Computed values

DFT-HSE06 predicts that the ($\mathrm{Cl_{C}}$ + $\mathrm{C_{i}}$) complex in 4H-SiC (remark: Cl_C–C_i(-1) has rearranged away from the named sites) has a pair binding energy (E$_F$ at the CBM, isolated defects minus complex) of 2.89 eV.
DFT-HSE06 gives the ($\mathrm{Sn_{Ga}}$ + $\mathrm{O_{i}}$) complex in monoclinic Ga$_2$O$_3$ (remark: Sn_Ga–O_i(+1) is lower with its parts further apart) a pair binding energy ($\mathrm{Sn_{Ga}}^{+1}$ + $\mathrm{O_{i}}^{0}$ → ($\mathrm{Sn_{Ga}}$-$\mathrm{O_{i}}$)$^{+1}$, isolated defects minus complex) of -0.08 eV.
DFT-HSE06 predicts that W on Mo's site next to a vacancy of Mo in 2H-MoS2 (space group P63/mmc) has a pair binding energy (E$_F$ at the VBM, isolated defects minus complex) of -0.11 eV, a pair binding energy (E$_F$ at midgap, isolated defects minus complex) of -0.12 eV and a pair binding energy (neutral pair from neutral constituents, isolated defects minus complex) of -0.11 eV.
DFT-HSE06 predicts that the ($\mathrm{N_{O}}$ + $\mathrm{Si_{Y}}$) complex in C-type Y$_2$O$_3$ (remark: some electrons of Si_Y(-2) may be the host's own) has a pair binding energy (E$_F$ at the CBM, isolated defects minus complex) of 0.33 eV.
DFT-r2SCAN predicts that the ($\mathrm{Hf_{Al}}$ + $\mathrm{Va_{Al}}$) complex in wurtzite AlN (remark: v_Al can rearrange into a lower defect) has a pair binding energy ($\mathrm{Hf_{Al}}^{+1}$ + $\mathrm{Va_{Al}}^{+1}$ → ($\mathrm{Hf_{Al}}$-$\mathrm{Va_{Al}}$)$^{+2}$, isolated defects minus complex) of -0.50 eV, a pair binding energy ($\mathrm{Hf_{Al}}^{+1}$ + $\mathrm{Va_{Al}}^{0}$ → ($\mathrm{Hf_{Al}}$-$\mathrm{Va_{Al}}$)$^{+1}$, isolated defects minus complex) of 0.28 eV, a pair binding energy ($\mathrm{Hf_{Al}}^{+1}$ + $\mathrm{Va_{Al}}^{-1}$ → ($\mathrm{Hf_{Al}}$-$\mathrm{Va_{Al}}$)$^{0}$, isolated defects minus complex) of 1.20 eV, a pair binding energy ($\mathrm{Hf_{Al}}^{+1}$ + $\mathrm{Va_{Al}}^{-2}$ → ($\mathrm{Hf_{Al}}$-$\mathrm{Va_{Al}}$)$^{-1}$, isolated defects minus complex) of 1.68 eV and a pair binding energy ($\mathrm{Hf_{Al}}^{+1}$ + $\mathrm{Va_{Al}}^{-3}$ → ($\mathrm{Hf_{Al}}$-$\mathrm{Va_{Al}}$)$^{-2}$, isolated defects minus complex) of 2.12 eV.
DFT-HSE06 gives a vacancy of O next to interstitial H in rutile GeO2 (space group P42/mnm) a pair binding energy ($\mathrm{Va_{O}}^{+2}$ + $\mathrm{H_{i}}^{+1}$ → ($\mathrm{Va_{O}}$-$\mathrm{H_{i}}$)$^{+3}$, isolated defects minus complex) of -0.50 eV.
DFT-r2SCAN predicts that F on O's site next to Mg on Zr's site in monoclinic ZrO2 (space group P21/c) (remark: the host may rearrange around F_O–Mg_Zr(+1)) has a pair binding energy ($\mathrm{F_{O}}^{+1}$ + $\mathrm{Mg_{Zr}}^{0}$ → ($\mathrm{F_{O}}$-$\mathrm{Mg_{Zr}}$)$^{+1}$, isolated defects minus complex) of 0.47 eV.
DFT-HSE06 gives Al on C's site next to interstitial C in C (space group Fd-3m) a pair binding energy ($\mathrm{Al_{C}}^{-1}$ + $\mathrm{C_{i}}^{+1}$ → ($\mathrm{Al_{C}}$-$\mathrm{C_{i}}$)$^{0}$, isolated defects minus complex) of 2.86 eV, a pair binding energy ($\mathrm{Al_{C}}^{-1}$ + $\mathrm{C_{i}}^{0}$ → ($\mathrm{Al_{C}}$-$\mathrm{C_{i}}$)$^{-1}$, isolated defects minus complex) of 1.46 eV and a pair binding energy ($\mathrm{Al_{C}}^{-1}$ + $\mathrm{C_{i}}^{-1}$ → ($\mathrm{Al_{C}}$-$\mathrm{C_{i}}$)$^{-2}$, isolated defects minus complex) of 1.72 eV.
PBE0 gives the ($\mathrm{C_{Al}}$ + $\mathrm{N_{O}}$) complex in corundum (Al$_2$O$_3$) (remark: C_Al–N_O(-4) has rearranged away from the named sites; C_Al–N_O(-4) may not be converged; the host may rearrange around C_Al–N_O(-4); the host may rearrange around C_Al(-3)) a pair binding energy ($\mathrm{C_{Al}}^{-3}$ + $\mathrm{N_{O}}^{-1}$ → ($\mathrm{C_{Al}}$-$\mathrm{N_{O}}$)$^{-4}$, isolated defects minus complex) of -0.42 eV.
DFT-HSE06 predicts that the ($\mathrm{Nb_{Ti}}$ + $\mathrm{Va_{O}}$) complex in anatase TiO$_2$ (space group I4$_1$/amd) has a pair binding energy (Fermi level at the host's own trapped hole's level, isolated defects minus complex) of -0.45 eV, a pair binding energy (E$_F$ at midgap, isolated defects minus complex) of -0.45 eV, a pair binding energy (E$_F$ at the CBM, isolated defects minus complex) of -0.45 eV and a pair binding energy (neutral pair from neutral constituents, isolated defects minus complex) of -0.45 eV.
DFT-HSE06 predicts that the ($\mathrm{Va_{O}}$ + $\mathrm{Va_{Si}}$) complex in sinoite (Si$_2$N$_2$O) (remark: the host may rearrange around v_Si(-2); v_Si can rearrange into a lower defect) has a pair binding energy ($\mathrm{Va_{O}}^{0}$ + $\mathrm{Va_{Si}}^{-2}$ → ($\mathrm{Va_{O}}$-$\mathrm{Va_{Si}}$)$^{-2}$, isolated defects minus complex) of 2.97 eV.
DFT-HSE06 gives the ($\mathrm{Be_{Ga}}$ + $\mathrm{H_{i}}$) complex in cubic GaAs a pair binding energy (E$_F$ at the VBM, isolated defects minus complex) of 0.69 eV, a pair binding energy (E$_F$ at midgap, isolated defects minus complex) of 0.69 eV, a pair binding energy (E$_F$ at the CBM, isolated defects minus complex) of -0.19 eV and a pair binding energy (neutral pair from neutral constituents, isolated defects minus complex) of 2.04 eV.
DFT-HSE06 predicts that the ($\mathrm{Cu_{Zn}}$ + $\mathrm{Na_{Zn}}$) complex in B4 ZnO (remark: a level of Na_Zn may be missing) has a pair binding energy ($\mathrm{Cu_{Zn}}^{+1}$ + $\mathrm{Na_{Zn}}^{-1}$ → ($\mathrm{Cu_{Zn}}$-$\mathrm{Na_{Zn}}$)$^{0}$, isolated defects minus complex) of 0.64 eV and a pair binding energy ($\mathrm{Cu_{Zn}}^{0}$ + $\mathrm{Na_{Zn}}^{-1}$ → ($\mathrm{Cu_{Zn}}$-$\mathrm{Na_{Zn}}$)$^{-1}$, isolated defects minus complex) of 0.14 eV.
DFT-r2SCAN gives the ($\mathrm{P_{Si}}$ + $\mathrm{Va_{Si}}$) complex in zinc-blende SiGe (an ordered alloy) (remark: P_Si–v_Si(-1) can rearrange into a lower defect; P_Si–v_Si can rearrange into a lower defect; P_Si(+1) can rearrange into a lower defect) a pair binding energy ($\mathrm{P_{Si}}^{+1}$ + $\mathrm{Va_{Si}}^{-2}$ → ($\mathrm{P_{Si}}$-$\mathrm{Va_{Si}}$)$^{-1}$, isolated defects minus complex) of 0.76 eV.
DFT-r2SCAN gives the ($\mathrm{Sc_{Hf}}$ + $\mathrm{Va_{O}}$) complex in monoclinic HfZrO$_4$ (space group Pc) (an ordered alloy) a pair binding energy ($\mathrm{Sc_{Hf}}^{0}$ + $\mathrm{Va_{O}}^{+2}$ → ($\mathrm{Sc_{Hf}}$-$\mathrm{Va_{O}}$)$^{+2}$, isolated defects minus complex) of 0.44 eV, a pair binding energy ($\mathrm{Sc_{Hf}}^{-1}$ + $\mathrm{Va_{O}}^{+2}$ → ($\mathrm{Sc_{Hf}}$-$\mathrm{Va_{O}}$)$^{+1}$, isolated defects minus complex) of 0.75 eV, a pair binding energy ($\mathrm{Sc_{Hf}}^{-1}$ + $\mathrm{Va_{O}}^{+1}$ → ($\mathrm{Sc_{Hf}}$-$\mathrm{Va_{O}}$)$^{0}$, isolated defects minus complex) of 0.43 eV, a pair binding energy ($\mathrm{Sc_{Hf}}^{-1}$ + $\mathrm{Va_{O}}^{0}$ → ($\mathrm{Sc_{Hf}}$-$\mathrm{Va_{O}}$)$^{-1}$, isolated defects minus complex) of 0.03 eV, a pair binding energy ($\mathrm{Sc_{Hf}}^{-1}$ + $\mathrm{Va_{O}}^{-1}$ → ($\mathrm{Sc_{Hf}}$-$\mathrm{Va_{O}}$)$^{-2}$, isolated defects minus complex) of -0.16 eV and a pair binding energy ($\mathrm{Sc_{Hf}}^{-1}$ + $\mathrm{Va_{O}}^{-2}$ → ($\mathrm{Sc_{Hf}}$-$\mathrm{Va_{O}}$)$^{-3}$, isolated defects minus complex) of -0.27 eV.
DFT-r2SCAN gives the ($\mathrm{F_{O}}$ + $\mathrm{Lu_{Hf}}$) complex in monoclinic HfO$_2$ a pair binding energy ($\mathrm{F_{O}}^{+1}$ + $\mathrm{Lu_{Hf}}^{-1}$ → ($\mathrm{F_{O}}$-$\mathrm{Lu_{Hf}}$)$^{0}$, isolated defects minus complex) of 0.49 eV.
DFT-HSE06 gives the ($\mathrm{Al_{Ge}}$ + $\mathrm{N_{Ge}}$) complex in diamond-cubic Ge a pair binding energy (E$_F$ at the VBM, isolated defects minus complex) of 1.28 eV, a pair binding energy (E$_F$ at midgap, isolated defects minus complex) of 1.22 eV, a pair binding energy (E$_F$ at the CBM, isolated defects minus complex) of 0.90 eV and a pair binding energy (neutral pair from neutral constituents, isolated defects minus complex) of 1.59 eV.
DFT-HSE06 gives the ($\mathrm{S_{Si}}$ + $\mathrm{Va_{Si}}$) complex in diamond cubic Si (space group Fd$\bar{3}$m) a pair binding energy (E$_F$ at the VBM, isolated defects minus complex) of 1.80 eV, a pair binding energy (E$_F$ at midgap, isolated defects minus complex) of 2.59 eV and a pair binding energy (neutral pair from neutral constituents, isolated defects minus complex) of 2.92 eV.
PBE0 predicts that the ($\mathrm{C_{B}}$ + $\mathrm{Va_{B}}$) complex in cubic BN (space group F$\bar{4}$3m) (remark: v_B(-3) may not be converged) has a pair binding energy ($\mathrm{C_{B}}^{+1}$ + $\mathrm{Va_{B}}^{-3}$ → ($\mathrm{C_{B}}$-$\mathrm{Va_{B}}$)$^{-2}$, isolated defects minus complex) of 2.38 eV.
DFT-r2SCAN predicts that the ($\mathrm{Be_{In}}$ + $\mathrm{Si_{In}}$) complex in zinc-blende InP (space group F$\bar{4}$3m) has a pair binding energy ($\mathrm{Be_{In}}^{-1}$ + $\mathrm{Si_{In}}^{+1}$ → ($\mathrm{Be_{In}}$-$\mathrm{Si_{In}}$)$^{0}$, isolated defects minus complex) of 0.20 eV.
DFT-HSE06 gives the ($\mathrm{B_{Be}}$ + $\mathrm{Va_{Be}}$) complex in α-BeO (remark: some electrons of B_Be–v_Be(-5) may be the host's own; B_Be–v_Be(-5) may not be converged) a pair binding energy ($\mathrm{B_{Be}}^{-3}$ + $\mathrm{Va_{Be}}^{-2}$ → ($\mathrm{B_{Be}}$-$\mathrm{Va_{Be}}$)$^{-5}$, isolated defects minus complex) of -1.97 eV.
DFT-HSE06 gives Mg on Zn's site next to a vacancy of In in InGaZnO4 (space group P2/m) (an ordered alloy) (remark: Mg_Zn–v_In(-2) can rearrange into a lower defect; Mg_Zn–v_In can rearrange into a lower defect) a pair binding energy (E$_F$ at midgap, isolated defects minus complex) of -0.01 eV.
DFT-HSE06 predicts that the ($\mathrm{Va_{Al}}$ + $\mathrm{H_{i}}$) complex in rhombohedral LaAlO$_3$ has a pair binding energy ($\mathrm{Va_{Al}}^{-3}$ + $\mathrm{H_{i}}^{+1}$ → ($\mathrm{Va_{Al}}$-$\mathrm{H_{i}}$)$^{-2}$, isolated defects minus complex) of 2.22 eV.
DFT-HSE06 gives the ($\mathrm{C_{Ga}}$ + $\mathrm{S_{N}}$) complex in alpha-GaN (remark: the host may rearrange around C_Ga–S_N(0)) a pair binding energy ($\mathrm{C_{Ga}}^{+1}$ + $\mathrm{S_{N}}^{+1}$ + 2 e⁻ → ($\mathrm{C_{Ga}}$-$\mathrm{S_{N}}$)$^{0}$, isolated defects minus complex) of 1.34 eV.